* rhombohedral BaFe(SO4)2 (space group R-3): PBEsol+U+V (U and V by linear response) highest PBEsol+U+V on-site magnetic moment 3.52 Bohr magnetons
* monoclinic FeVF6 (space group P2_1/c), element: Fe: PBEsol+U+V (U and V by linear response) highest PBEsol+U+V on-site magnetic moment 3.99 Bohr magnetons
* Li2FeO3 (space group C2), element: Fe: PBEsol+U+V (U and V by linear response) highest PBEsol+U+V on-site magnetic moment 3.88 Bohr magnetons
* calcite-type FeBO3 (space group R-3c), element: Fe: PBEsol+U+V (U and V by linear response) highest PBEsol+U+V on-site magnetic moment 3.99 Bohr magnetons
* rhombohedral NiCoF6 (space group R-3), element: Co: PBEsol+U+V (U and V by linear response) highest PBEsol+U+V on-site magnetic moment 1.73 Bohr magnetons
* FeAlSb2O8 (space group P2/m), element: Fe: PBEsol+U+V (U and V by linear response) highest PBEsol+U+V on-site magnetic moment 3.95 Bohr magnetons
* monoclinic CaFeF5 (space group C2/c): PBEsol+U+V (U and V by linear response) highest PBEsol+U+V on-site magnetic moment 3.91 Bohr magnetons
* monoclinic Na2WTcO6 (space group P2_1/m), element: Tc: PBEsol+U+V (U and V by linear response) highest PBEsol+U+V on-site magnetic moment 1.51 Bohr magnetons
* tetragonal LiFeO2 (space group I-42d), element: Fe: PBEsol+U+V (U and V by linear response) highest PBEsol+U+V on-site magnetic moment 3.62 Bohr magnetons
* VOF (space group Cm), element: V: PBEsol+U+V (U and V by linear response) highest PBEsol+U+V on-site magnetic moment 1.51 Bohr magnetons
* rhombohedral CuCrF6 (space group R-3), element: Cu: PBEsol+U+V (U and V by linear response) highest PBEsol+U+V on-site magnetic moment 2.33 Bohr magnetons
* LiBa2OsO6 (space group Fm-3m), element: Os: PBEsol+U+V (U and V by linear response) highest PBEsol+U+V on-site magnetic moment 0.43 Bohr magnetons
* orthorhombic MnFe2O3(OH)3 (space group Pmn2_1), element: Mn: PBEsol+U+V (U and V by linear response) highest PBEsol+U+V on-site magnetic moment 3.85 Bohr magnetons
* FeB2O4 (space group I-4): PBEsol+U+V (U and V by linear response) highest PBEsol+U+V on-site magnetic moment 3.43 Bohr magnetons
* RbFeSiO4 (space group Pna21), element: Fe: PBEsol+U+V (U and V by linear response) highest PBEsol+U+V on-site magnetic moment 3.69 Bohr magnetons